Calculated properties

compound  space group  case  method  remark  result
sapphire (alumina)  -  F-C pair (F_O–C_Al), charge +2, C1 symmetry, local vibrational mode: the 3rd highest of 3, mostly of atoms other than the defect's C and F  PBEsol at r²SCAN's lattice  its lab check passed, but had no case like this  wave number within the harmonic approximation 1030 cm^-1
quartz (silica)  P3221  N-C pair (N_O–C_Si), charge -1, C1 symmetry, local vibrational mode: the 2nd highest of 4, in a phonon gap  DFT-r2SCAN  its lab check passed, but had no case like this; the structure may be metastable in r2SCAN  wave number within the harmonic approximation 1003 cm^-1; localised-mode wavenumber in the harmonic approximation for ¹⁵N rather than ¹⁴N on the defect's N site 998 cm^-1; vibrational frequency in the harmonic approximation with the defect's C labelled as ¹³C rather than ¹²C 989 cm^-1; harmonic frequency with one ²⁸Si atom 1.63 Å from the defect's N replaced by ³⁰Si 997 cm^-1
clean Si(111)-2×2 with adatoms  -  band of the Si-H stretch of SiH bonded to four Si (one mode per cell) at the reacting site after the step SiH3CH3(g) → SiH2CH3* + H* (at an adatom and the nearest rest atom (bare Si and bare Si)), in-plane cell area of 1.5 nm²  rev-vdW-DF2  the product may have lower forms  wave number (harmonic) 2031 cm^-1
gaseous Rh(NH2)  -  name: amidorhodium  ωB97X-D3(BJ)  -  harmonic frequency ω_1 (of 6 modes, lowest first) 177 cm^-1; harmonic frequency ω_2 (of 6 modes, lowest first) 607 cm^-1; harmonic frequency ω_3 (of 6 modes, lowest first) 648 cm^-1; harmonic frequency ω_4 (of 6 modes, lowest first) 1556 cm^-1; harmonic frequency ω_5 (of 6 modes, lowest first) 3568 cm^-1; harmonic frequency ω_6 (of 6 modes, lowest first) 3669 cm^-1
HfO2(-111) (monoclinic, hydroxylated, terminal OH 2.3/nm², bridging OH 2.3/nm²)  -  band of the Hf-O stretch of OH bonded to Hf (one mode per cell) at the reacting site before the step O-H* + MoO2Cl2 → O-MoO2Cl* + HCl, in-plane cell area of 1.3 nm²  rev-vdW-DF2  such values missed their lab check in r2SCAN+rVV10; less sure, as it couples to atoms that were held  wave number (harmonic) 517 cm^-1
4H-SiC  P63mc  interstitial N next to interstitial O, 4H polytype, charge +1, Cs symmetry, local vibrational mode: the 4th highest of 5 found about its light atoms  DFT-r2SCAN  may lie within the host's longitudinal optical band  wave number within the harmonic approximation 974 cm^-1; localised-mode wavenumber in the harmonic approximation for ¹⁵N rather than ¹⁴N on the defect's N site 972 cm^-1
gaseous IrOBr2  -  name: dibromooxoiridium  ωB97X-D3(BJ)  -  harmonic frequency ω_1 (of 6 modes, lowest first) 74 cm^-1; harmonic frequency ω_2 (of 6 modes, lowest first) 115 cm^-1; harmonic frequency ω_3 (of 6 modes, lowest first) 188 cm^-1; harmonic frequency ω_4 (of 6 modes, lowest first) 278 cm^-1; harmonic frequency ω_5 (of 6 modes, lowest first) 316 cm^-1; harmonic frequency ω_6 (of 6 modes, lowest first) 1077 cm^-1
beta-silicon nitride  -  H-B pair (H_i–B_Si), charge 0, C1 symmetry, local vibrational mode: the 2nd highest of 4, a bend or wag of H across its bond to N  DFT-r2SCAN  -  wave number within the harmonic approximation 1225 cm^-1; harmonic wavenumber ν̃ after ¹¹B → ¹⁰B isotope substitution of the defect boron atom 1229 cm^-1; harmonic vibrational frequency with one ¹⁴N atom 1.01 Å from the defect's H replaced by ¹⁵N 1218 cm^-1
gaseous RhF2Cl  -  name: chlorodifluororhodium  ωB97X-D3(BJ)  -  harmonic frequency ω_1 (of 6 modes, lowest first) 130 cm^-1; harmonic frequency ω_2 (of 6 modes, lowest first) 182 cm^-1; harmonic frequency ω_3 (of 6 modes, lowest first) 210 cm^-1; harmonic frequency ω_4 (of 6 modes, lowest first) 408 cm^-1; harmonic frequency ω_5 (of 6 modes, lowest first) 660 cm^-1; harmonic frequency ω_6 (of 6 modes, lowest first) 708 cm^-1
clean AlN(10-10)  -  band of the N-H stretch of NH bonded to Al and N (one mode per cell) at the reacting site after the step N2H4(g) → N2H3* + H* (at two bonded surface atoms (bare Al and bare N)), in-plane cell area of 1.2 nm²  rev-vdW-DF2  the product may have lower forms  wave number (harmonic) 3387 cm^-1
otherwise H-passivated (110) surface of Ge  -  band of the rock of SiH3 bonded to Ge (2 modes per cell) at the reacting site after the step SiH4(g) → SiH3* + H* (at two bonded surface atoms (bare Ge and bare Ge)), in-plane cell area of 1.4 nm²  DFT-PBEsol  the product may have lower forms  intensity-weighted mean harmonic frequency 471 cm^-1
gaseous OsH3⁻  -  triplet, anion of: osmium trihydride  ωB97X-D3(BJ)  a ground state's spin is unsure  harmonic frequency ω_1 (of 6 modes, lowest first) 72 cm^-1; harmonic frequency ω_2 (of 6 modes, lowest first) 137 cm^-1; harmonic frequency ω_3 (of 6 modes, lowest first) 779 cm^-1; harmonic frequency ω_4 (of 6 modes, lowest first) 1565 cm^-1; harmonic frequency ω_5 (of 6 modes, lowest first) 1944 cm^-1; harmonic frequency ω_6 (of 6 modes, lowest first) 2081 cm^-1
gaseous WClBr⁻  -  sextet, anion of: bromochlorotungsten  ωB97X-D3(BJ)  a ground state's spin is unsure; the ion may have a lower form  harmonic frequency ω_1 (of 4 modes, lowest first) 47 cm^-1; harmonic frequency ω_2 (of 4 modes, lowest first) 48 cm^-1; harmonic frequency ω_3 (of 4 modes, lowest first) 204 cm^-1; harmonic frequency ω_4 (of 4 modes, lowest first) 298 cm^-1
gaseous AlH2F⁻  -  doublet, anion of: fluorodihydridoaluminium  ωB97X-D3(BJ)  -  harmonic frequency ω_1 (of 6 modes, lowest first) 554 cm^-1; harmonic frequency ω_2 (of 6 modes, lowest first) 634 cm^-1; harmonic frequency ω_3 (of 6 modes, lowest first) 666 cm^-1; harmonic frequency ω_4 (of 6 modes, lowest first) 749 cm^-1; harmonic frequency ω_5 (of 6 modes, lowest first) 1679 cm^-1; harmonic frequency ω_6 (of 6 modes, lowest first) 1690 cm^-1
gaseous TiOBr2⁻  -  doublet, anion of: dibromooxotitanium  ωB97X-D3(BJ)  -  harmonic frequency ω_1 (of 6 modes, lowest first) 66 cm^-1; harmonic frequency ω_2 (of 6 modes, lowest first) 111 cm^-1; harmonic frequency ω_3 (of 6 modes, lowest first) 161 cm^-1; harmonic frequency ω_4 (of 6 modes, lowest first) 216 cm^-1; harmonic frequency ω_5 (of 6 modes, lowest first) 346 cm^-1; harmonic frequency ω_6 (of 6 modes, lowest first) 1024 cm^-1
diamond (carbon)  -  H-C pair (H_i–C_i), charge -1, Cs symmetry, local vibrational mode: the highest of 7 found about its light atoms, mainly a stretch of C-H  DFT-r2SCAN  -  wave number within the harmonic approximation 3796 cm^-1; harmonic frequency with the defect's H replaced by D 2770 cm^-1; vibrational frequency in the harmonic approximation with the defect's C labelled as ¹³C rather than ¹²C 3787 cm^-1